Crystal & Symmetry & System & Theory & Remark & Result \\
\hline
Ga$_{4}$As$_{3}$Bi & Pmm2, no. 25 & +1.5% biaxial strain in the (001) plane & DFT-PBEsol & - & near-Fermi-level density of states (DOS, window half-width ≈ 0.2 eV) 0.018 states/eV per atom; strain energy 2.992 meV per atom; average of the two in-plane principal stresses (tension taken as positive) 1.357 GPa \\
ordered Sn$_{0.25}$Si$_{0.25}$Ge$_{0.5}$ & Cm, no. 8 & +2% biaxial strain in the (001) plane & PBE0 & - & calculated direct band gap 1.257 eV \\
ordered NiGe$_{0.4}$Si$_{0.6}$ & C2/m, no. 12 & - & DFT-PBEsol & - & heat of formation -0.3 eV atom⁻¹ \\
KCuH2O2 & Amm2 & - & SevenNet-l3i5 (machine-learned potential) & without LO-TO splitting & highest optical phonon frequency at Γ 3797 cm^-1 \\
PdCo$_{3}$ & R$\bar{3}$m, no. 166 & -2.25% biaxial strain in the (0001) plane & DFT-PBE & - & strain along the (0001) plane normal 1.515 % \\
YSc$_{3}$Ni$_{4}$Sb$_{4}$ & P$\bar{4}$3m, no. 215 & at 12 GPa & DFT-PBEsol & - & lattice parameter a 5.919 angstrom; theoretical density 7.573 g/cm3; average nearest-neighbor distance 2.548 angstrom; average distance from the Sc site to its 4 nearest neighbors 2.548 angstrom \\
Mg$_{2}$NCl & R$\bar{3}$m, no. 166 & +4.5% shear strain between [11-20] and [1-100] & DFT-PBEsol & doubtful & directionally averaged hole effective mass (harmonic mean) 0.660 m_0 \\
Mo1 S1 Se3 V1 & P3m1 & - & DFT-PBE & doubtful: it includes the strain energy of another functional's geometry & heat of formation -0.7 eV atom⁻¹ \\